Computed values

Calculations on RbAuC2 (P4_2/mmc) with r²SCAN yield a ΔH_f of 0.1 eV per atom.
Calculations on La2MgPb (Fm-3m) with PET-MAD-S 1.6 (machine-learned potential) yield a volume per atom of 32 A^3/atom.